Calculated properties

compound & symmetry & case & theory & remark & static k value & experiment \\
\hline
trigonal NaAlS$_{2}$ & P$\bar{3}$m1 & - & PBEsol & - & 11.3 & - \\
Sr2BaPbTe4 & P2/m & - & PBEsol & - & 20.6 & - \\
trigonal CdSnTeO$_{6}$ & P312 & - & PBEsol & - & 11.5 & - \\
rhombohedral YWN$_{3}$ & R3c & external pressure of 5 GPa & PBEsol & - & 78.6 & - \\
monoclinic CaNb$_{2}$O$_{6}$ & C2/m & - & r2SCAN & - & 15.0 & CaNb2O6 (Pbcn): static permittivity 22.8 (298 K, component 11, at 5-500 kHz) \\
orthorhombic YSc$_{2}$InN$_{4}$ & Cmmm & - & PBEsol & doubtful & 116.6 & - \\
monoclinic CsKAuP & P2$_{1}$/m & external pressure of 4 GPa & r2SCAN & doubtful & 10.6 & - \\
CdZnSi2As4 & I-4 & - & PBEsol & doubtful & 15.5 & - \\
YNbO4 & P2/c & at 5 GPa & PBEsol & - & 16.7 & - \\
double perovskite Ba$_{2}$CaWO$_{6}$ & Fm$\bar{3}$m & - & PBEsol & - & 42.7 & - \\
orthorhombic Cs$_{3}$AuBr$_{2}$ & Immm & - & r2SCAN & - & 5.5 & - \\
monoclinic ordered Ba$_{0.5}$Sr$_{0.5}$Ta$_{2}$O$_{6}$ & P2/m & - & PBEsol & - & 42.3 & - \\
cubic Na$_{3}$TeF & Pm$\bar{3}$m & under uniaxial strain of +3.6% in the [111] direction, other dimensions fixed & r2SCAN & - & 10.6 & - \\
Sr5Se4Te & I4/m & - & r2SCAN & - & 10.9 & - \\
tetragonal NaScGeO$_{4}$ & I$\bar{4}$ & - & r2SCAN & - & 6.0 & - \\
GaPbIO6 & P312 & +1% biaxial strain in the (0001) plane & PBEsol & - & 17.9 & - \\